Computed values

[HSE06] tetragonal ScRhPt2 in P4/mmm, #123, +2% [100] uniaxial strain: volume = 15.4 Å³ per atom